compound & symmetry & system & method & remark & result \\
\hline
Si (silicon) & No. 227 & Bi dopant replacing Si at the Frank partial bounding an intrinsic stacking fault, Burgers vector 1/3⟨111⟩, line along ⟨110⟩, fault plane (111), core structure: 5/7 ring, with every atom fourfold, one defect per 15.4 Å of line & r²SCAN & not checked against measurements & core-site defect level (+1/0) above bulk E$_v$ 0.48 eV \\
AlH(CH$_3$) adsorbate on the Al$_3$Sc(111) slab with mixed Al–Sc termination and a pre-existing Br adlayer of 8.6 atoms/nm² & - & supercell area of 1.16 nm² & r2SCAN+rVV10//rev-vdW-DF2 & the same calculation in rev-vdW-DF2 missed its lab check on clean surfaces; an adsorbed state may be short-lived & E$_{form}$ (ref. Al(s), CH$_4$(g)) 0.50 eV; change in E$_{ads}$ with respect to the pristine surface (positive = less strongly bound) 0.80 eV \\
elementary step Si$_2$H$_6$* → SiH$_3$SiH$_2$* + H* on Mo$_3$Si(110) (Si termination) with N(CH$_3$)$_2$ pre-adsorbed at 3.7 per nm² & - & supercell area of 1.35 nm² & harmonic transition-state theory on rev-vdW-DF2 & this method missed its lab check on clean surfaces' barriers; the saddle has no imaginary mode on a rigid slab; the layer rearranges into a higher form than its reference, and a lower one may exist; the search may have missed a lower arrangement of the layer & log10 of the reactive sticking coefficient at 300 °C, neglecting site blocking by the layer 0.0 \\
amorphous In-Zn mixed oxide with a molar In-to-Zn ratio of 1:1 & - & In atom (with a share of the trapped electrons; neighbours O at 2.10, 2.13 and 2.24 Å; nearest metal In at 3.11 Å; 2.22 Å from the defect) at interstitial H (charge -1; as a hydroxyl; nearest metals In at 2.2 Å, Zn at 2.3 Å, Zn at 2.3 Å, Zn at 2.5 Å and Zn at 2.8 Å) & HSE06 on r2SCAN geometries & such values missed their lab check, which had only other elements; a learned potential made the glass; it may ionize in a larger cell; metals trap two of the electrons, and in HSE06 such forms are almost never as stable as charge +1 & ¹¹⁵In NMR quadrupolar coupling parameter C_Q -286 MHz; asymmetry η$_Q$ of the quadrupole coupling tensor 0.77 \\
ZrBr$_4$* + AlH$_2$* → AlH$_2$Br* + ZrBr$_3$* on the Al-terminated D023 ZrAl$_3$(110) surface & - & - & harmonic transition-state theory on RPBE//rev-vdW-DF2 & - & log10 of the forward rate constant in site⁻¹ s⁻¹ at 200 °C and unit coverages 7.8; log10 of the forward rate constant in site⁻¹ s⁻¹ at 300 °C and unit coverages 8.6; log10 of the forward rate constant in site⁻¹ s⁻¹ at 400 °C and unit coverages 9.1; log10 of the reverse reaction rate per site in s⁻¹ at unit coverages and 300 °C 9.0 \\
GaN (gallium nitride) & - & interstitial N adjacent to Fe at the Ga position, charge 0, spin 2, about Cs symmetry, nucleus: Ga with 4 N at 1.94 to 1.96 Å, 3.16 Å from the atom with the most spin, mean of 2 alike & PBEsol on HSE06 geometries & - & ⁶⁹Ga quadrupole coupling constant -4.23 MHz; atomic spin population (Voronoi partitioning) 0.014 electrons \\
amorphous In-Ga-Zn oxide (In:Ga:Zn = 3:2:1) & - & Zn atom (bonded to 3 O and 1 H; to 4 O without the defect; 1.69 Å from the defect) at interstitial H (charge -1; as H on metal; nearest metals Ga at 1.7 Å, Zn at 1.7 Å, Ga at 2.4 Å, In at 2.9 Å and In at 2.9 Å) & r²SCAN & such values missed their lab check; a learned potential made the glass; usually not the lowest form at this charge; the sign means little, as η is near 1 & C_Q (e²qQ/h) of ⁶⁷Zn 31.5 MHz; asymmetry η$_Q$ of the quadrupole coupling tensor 0.92 \\
reaction of GeF$_3$-NHGe(OH)$_3$ (a model cluster for the oxidized germanium nitride surface) with H$_2$O$_2$ in water that breaks the Ge–N bond without O–O cleavage & - & 3 added explicit waters, c(etchant) = 1 mol/L, associative path instead of the lowest path located & r2SCAN-D4/SMD//B3LYP-D4 & this method missed its lab check; rough, as a constrained structure stands in for a saddle & largest free energy barrier at 25 °C measured from the reactants or any preceding minimum 49.5 kJ/mol \\
amorphous In-Zn mixed oxide with a molar In-to-Zn ratio of 2:1 & - & O atom (bonded to 3 In and 1 Zn; 2.61 Å from the defect) at interstitial H (charge -1; as H on metal; nearest metals Zn at 1.7 Å, In at 2.1 Å, In at 2.2 Å, In at 3.0 Å and In at 3.0 Å) & HSE06 on r2SCAN geometries & such values missed their lab check; a learned potential made the glass; usually not the lowest form at this charge & C_Q(¹⁷O) -3.27 MHz \\
F migration toward the Si-terminated (10$\bar{1}$2) face of TaSi$_2$ from below & - & least strongly bound atom of the F adlayer (9.8 nm⁻², 10 per cell), from its lowest-energy site within 2.15 Å below the surface to its lowest-energy adsorption site, other adatoms remaining on the surface & RPBE on rescaled rev-vdW-DF2 geometries & not checked against measurements; the layer reconstructs the surface, and other reconstructions may be lower; metastable, as a structure with a displaced host atom lies over 1 eV lower; the saddle leads to a state with another adatom moved & overall ΔE‡ (no ZPE correction) 0.13 eV \\
polar orthorhombic (Pca21) Hf$_{0.5}$Zr$_{0.5}$O$_2$ with Sc on 12.5% of the cation sites and compensating vacancies on 3.12% of the O sites & - & (001) epitaxial film, biaxial strain of +2%, alloy modelled by one Hf$_{14}$Zr$_{14}$Sc$_4$O$_{62}$ SQS, spatially uniform switching by oxygen transit through the metal planes, via Pbcm & r2SCAN+rVV10 & - & mean distance moved by the anions relative to the cations 0.807 angstrom; effective charge of an anion over its travel -2.06 e \\
decomposition of surface-bound BH$_3$ to surface-bound BH$_2$ and H on Ru(0001) with 23.6 coadsorbed B atoms per nm² & - & supercell area of 1.02 nm² & harmonic transition-state theory on r2SCAN+rVV10//rev-vdW-DF2 & the same calculation in rev-vdW-DF2 missed its lab check on clean surfaces' barriers; the layer has a lower arrangement that the search missed; the saddle has no imaginary mode on a rigid slab; counts from the reactant's rearranged layer; the top may be too high, as its layer is in a higher form than the reactant's; the search may have missed a lower arrangement of the layer & log10 of the reactive sticking coefficient at 300 °C 0.0 \\
aqueous conversion of [Ag(C2HO4)(H2O)2] (distorted T-shaped, singlet, ligand bound by 1 carboxyl O, protonated at carboxyl O) to [Ag(C2HO4)(H2O)] (linear, singlet, ligand bound by 1 carboxyl O, protonated at carboxyl O) & - & balanced by liquid water; ligand, in any protonation state: oxalate & ωB97M-V/SMD//B3LYP-D4 with no outer waters & not checked against measurements & standard Gibbs free energy change at 25 °C -1.2 kJ/mol \\
HfO$_2$($\bar{1}$11) (monoclinic, hydroxylated, 2.3 terminal OH nm⁻² + 2.3 bridging OH nm⁻²) & - & surface Hf atom (bonded to 6 O, and to Cl of the adsorbate; 1.9 Å below the adsorbate-free surface's top heavy atom; one of 2 alike) beside reacted PCl3 (split into Cl2P (on Hf and O) and Cl (on Hf)), coverage = 0.76/nm2 & HSE06 ΔSCF on r2SCAN+rVV10 geometries & its lab check passed, but had no case like this; its calibration, in a metal, may not carry over; other products may be lower; less sure for a transition metal in a compound & Hf 4f7/2 BE (vs. E$_{vac}$ of the adsorbate-free surface, one-point calibration to experiment) 21.33 eV \\
amorphous In-Ga-Zn oxide (In:Ga:Zn = 1:1:2) & - & O atom (bonded to 2 In and 1 Zn at 1.91 to 2.05 Å), defect-free, quenched sample 8 & r²SCAN & such values missed their lab check; a learned potential made the glass & C_Q(¹⁷O) 5.54 MHz; asymmetry η$_Q$ of the quadrupole coupling tensor 0.32 \\
argutite (germanium dioxide) & - & Zn at the Ge position, total magnetization (μB): 3 for q = +1, 2 for q = 0 & DD-r2SCAN + one-dimensional multiphonon theory with HSE06 coupling & other routes probably dominate; such values missed their lab check badly, and real capture can be far faster & direct nonradiative multiphonon hole capture cross section at room temperature, initial charge state 0 3.1e-21 cm² \\
MgO & Fm-3m & Re on Mg's site, net spin 2 μB at charge +3 and 3 μB at charge +2 & HISS & the carrier changes its orbital on the way; such barriers missed their lab check, and real ones can be far lower & Marcus barrier height for hole trapping at the defect with charge +2 0.01 eV \\
bare α-Al2O3(1-102) & - & ordered monolayer of the sulfonic acid C8H18O3S (R-SO3H → RSO3* + H*, R = octyl, H* on a surface anion) & BEEF-vdW on rev-vdW-DF2 geometries & not checked against measurements; a small difference, which magnifies errors & reaction energy ΔE$_r$ per molecule inserted into the monolayer (from 2.74 to 4.11 molecules/nm², negative if downhill) -3.5 eV \\
N-on-O substitutional defect near the amorphous HfO$_2$/amorphous InGaZn$_4$O$_7$ heterointerface & - & mixed Ga/In/Zn coordination (1/1/2), 1.9 Å inside a-InGaZn$_4$O$_7$ from interface 2 & TASK & one site in one model; a metastable level in HSE06; the glass itself may hold the carrier; includes a wider rearrangement of the stack; not converged with the cell's size; the same calculation in HSE06 missed its lab check & thermodynamic transition level ε(+3/+2) relative to the valence band maximum of amorphous InGaZn$_4$O$_7$ 1.83 eV; thermodynamic transition level ε(+2/+1) relative to the valence band maximum of amorphous InGaZn$_4$O$_7$ 0.59 eV; thermodynamic transition level ε(0/-1) relative to the valence band maximum of amorphous InGaZn$_4$O$_7$ 0.71 eV \\
gas-phase proton-transfer reaction SiBr$_3$OCH$_3$ + CH$_3$OH → SiBr$_2$(OCH$_3$)$_2$ + HBr & - & - & PBE0-D3(BJ)//ωB97X-D3(BJ) & - & Δ$_r$H(298 K) -27.6 kJ/mol \\
clean TiN(100) slab & - & surface N atom (bonded to 5 Ti, and to Si of the adsorbate; 0.2 Å above the adsorbate-free surface's top heavy atom) beside the adsorbed product of the step Si2H6 → SiH3* + SiH3*, coverage = 0.86/nm2 & PBEsol ΔSCF on r2SCAN+rVV10 geometries & its lab check passed, but had no case like this; the product may have lower forms & N 1s BE (vs. E$_F$, one-point calibration to experiment) 397.90 eV; ΔBE(N 1s) vs. the substrate peak 0.47 eV \\
a-SiO$_2$ (4.1 OH/nm²) & - & reaction O-H* + O-Al(OH)2* → (O)2Al(OH)* + H2O (condensation; following O-H* + AlMe3 → O-AlMe2* + CH4 and then O-AlMe2* + H2O → O-AlMe(OH)* + CH4 and then O-AlMe(OH)* + H2O → O-Al(OH)2* + CH4; the grafted Al is bonded to one O and one OH of the surface), cell area 1.45 nm² & HSE06-D3(BJ)//r2SCAN+rVV10 & not checked against measurements; one patch of a glass that a learned potential made & energy of reaction including desorption of the gaseous product 1.50 eV; ΔE (reaction, separated products, best site found) 1.25 eV; ΔE$_{rxn}$ to the adsorbed products, prior to product desorption 0.02 eV; E$_{des}$ of the gas-phase product 1.48 eV \\
GaP (gallium phosphide) & - & Ir at the Ga position, charge +2, atom: Ga with 4 P at 2.35 to 2.43 Å, 3.9 Å from the defect & r2SCAN ΔSCF & such values missed their lab check, which had only other elements; one k-point can split like atoms by about 0.3 eV & Ga 2p core-level binding energy shift from the defect-free crystal 0.48 eV; initial-state contribution to the Ga 2p core-level shift relative to the perfect crystal 0.55 eV; final-state contribution to the Ga 2p core-level shift relative to the perfect crystal -0.07 eV \\
TiBr4 adsorbed on Al-terminated Al3Ti(110) precovered with 7.1 Br per nm² & - & 1.4 nm² cell & r2SCAN+rVV10//rev-vdW-DF2 & the same calculation in rev-vdW-DF2 missed its lab check on clean surfaces; the surface itself rearranges; may include the slab's own magnetism; the program warned about an electronic state; the layer has a lower arrangement that the search missed; may include a further rebuilding of the surface; it binds differently on the clean surface & change in E$_{ads}$ with respect to the pristine surface (positive = less strongly bound) 2.00 eV \\